Simulation summary

| crystal | space group | case | theory | remark | formation energy [eV] |
|---|---|---|---|---|---|
| CsSiTe3 | Cc | neutral Cs vacancy (17-fold site), 40-atom cell, from the pure elements | PET-OMat-S (machine-learned potential) | - | 2.44 |
| monoclinic S₃Se₅TaW₃ | No. 8 | neutral native tantalum interstitial, relative to the pure elements, supercell of 24 atoms | PET-OMat-S (machine-learned potential) | doubtful: it includes the strain energy of another functional's geometry | 1.71 |
| cubic AgCu₄Ti | No. 216 | neutral silver antisite on the copper site, relative to the pure elements, supercell of 24 atoms | optB86b-vdW | doubtful: it includes the strain energy of another functional's geometry | 0.80 |
| orthorhombic As₆GaIn₆P | No. 44 | neutral gallium antisite on the arsenic site (site 4 of 6), relative to the pure elements, supercell of 28 atoms | LDA | - | 1.69 |
| rhombohedral Se₃Sn₂ | No. 166 | neutral native tin interstitial, Sn-rich limit, 35-atom supercell | PET-OMAD-S (machine-learned potential) | doubtful: it includes the strain energy of another functional's geometry | 0.40 |
| monoclinic Pt₂S₇Sn₂Te | No. 8 | neutral sulfur vacancy defect (site 1 of 5), relative to the pure elements, supercell of 24 atoms | LDA | doubtful: it includes the strain energy of another functional's geometry | 1.89 |
| orthorhombic Ag₅Pd₃ | No. 65 | neutral palladium antisite on the silver site (site 3 of 3), Ag-rich limit, 32-atom supercell | GGA-PBEsol | - | 0.14 |
| Zn4SSe3 | Cm | neutral Se vacancy (site 3 of 3), 32-atom cell, from the pure elements | HSE | doubtful: it includes the strain energy of another functional's geometry | 3.70 |
| BaCe2ZnS5 | I4/mcm | neutral Ba-on-Ce antisite, 36-atom cell, from the pure elements | MACE-MPA-0 (machine-learned potential) | - | 0.51 |
| Sr2Ir2O7 | Fd-3m | neutral Sr vacancy, 44-atom cell, from the pure elements | r²SCAN | - | 8.43 |
| cubic Cl₆Cs₂PbPd | No. 225 | neutral interstitial oxygen, relative to the pure elements, supercell of 40 atoms | HSE | doubtful: it includes the strain energy of another functional's geometry | 0.98 |
| trigonal MoNb₂S₈Sn | No. 156 | neutral sulfur vacancy defect (site 7 of 8), relative to the pure elements, supercell of 36 atoms | HSE | doubtful: it includes the strain energy of another functional's geometry | 2.80 |
| hexagonal Ga₂Hf₆Pd | No. 189 | neutral interstitial argon, relative to the pure elements, supercell of 27 atoms | r²SCAN | - | 6.67 |
| rhombohedral Al₂BiLaO₆ | No. 146 | neutral oxygen vacancy defect (site 2 of 2), relative to the pure elements, supercell of 40 atoms | r²SCAN | - | 5.33 |
| Ag2SnSe3 | Cm | neutral Se interstitial, 36-atom cell, from the pure elements | r²SCAN | - | 0.77 |
| orthorhombic C₆MoNb₂W₃ | No. 25 | neutral carbon vacancy defect (site 3 of 6), relative to the pure elements, supercell of 48 atoms | r²SCAN+SOC | doubtful: it includes the strain energy of another functional's geometry | 1.95 |
| orthorhombic Au₃Ba₄Zn | No. 25 | neutral zinc vacancy defect, relative to the pure elements, supercell of 32 atoms | vdW-DF3-opt2 | doubtful: it includes the strain energy of another functional's geometry | 0.49 |
| trigonal In₂N₃Sc | No. 156 | neutral scandium antisite on the indium site (site 1 of 2), relative to the pure elements, supercell of 24 atoms | HSE | - | -3.65 |
| trigonal BLa₂Pd₆ | No. 164 | neutral native boron interstitial, relative to the pure elements, supercell of 27 atoms | r²SCAN+SOC | doubtful: it includes the strain energy of another functional's geometry | 1.17 |
| MgIn7 | Fm-3m | neutral In vacancy (next to 10 In and 2 Mg), 32-atom cell, Mg-rich | r²SCAN | doubtful | 0.09 |
| triclinic ordered Ge₂.₅Si₁.₅C₃ | No. 1 | neutral silicon antisite on the carbon site (site 4 of 6), relative to the pure elements, supercell of 28 atoms | HSE | doubtful: it includes the strain energy of another functional's geometry | 1.51 |
| BaSrCu2S2F2 | P4mm | neutral F vacancy, 32-atom cell, from the pure elements | WC | doubtful: it includes the strain energy of another functional's geometry | 6.88 |
| Ti4Pt3 | R-3 | neutral Ti vacancy (site 2 of 3), 28-atom cell, Ti-rich | GGA-PBEsol | - | 1.87 |
| monoclinic AlAs₃Ga₂ | No. 9 | neutral native aluminum interstitial, relative to the pure elements, supercell of 48 atoms | LDA | doubtful: it includes the strain energy of another functional's geometry | 2.30 |
| monoclinic S₃Sn₂Tl₂ | No. 15 | neutral tin vacancy defect, relative to the pure elements, supercell of 28 atoms | LDA | doubtful: it includes the strain energy of another functional's geometry | 1.49 |
| tetragonal AuLa₅Pd₂ | No. 140 | neutral lanthanum vacancy defect (14-fold site), relative to the pure elements, supercell of 32 atoms | MS-B86bl | doubtful: it includes the strain energy of another functional's geometry | 1.12 |
| trigonal B₂CaPt₆ | No. 162 | neutral interstitial carbon, relative to the pure elements, supercell of 27 atoms | rMS-RPBEl | doubtful: it includes the strain energy of another functional's geometry | 2.10 |
| orthorhombic Al₂Sc | No. 65 | neutral interstitial hydrogen, Al-rich limit, 72-atom supercell | LDA | doubtful: it includes the strain energy of another functional's geometry | -0.17 |
| tetragonal AsMnO₆Sr₂ | No. 87 | neutral manganese vacancy defect, relative to the pure elements, supercell of 40 atoms | r²SCAN | - | 4.90 |
| MnO2 | Pnnm | neutral O vacancy, 24-atom cell, O-rich | GGA-PBEsol | - | 3.07 |
| tetragonal NbPt₁₂Zn₃ | No. 123 | neutral zinc vacancy defect (site 2 of 2), relative to the pure elements, supercell of 32 atoms | r²SCAN-L | doubtful: it includes the strain energy of another functional's geometry | 1.87 |
| cubic Bi₂Rb | No. 227 | neutral rubidium vacancy defect, Bi-rich limit, 24-atom supercell | r²SCAN | doubtful: it includes the strain energy of another functional's geometry | 0.76 |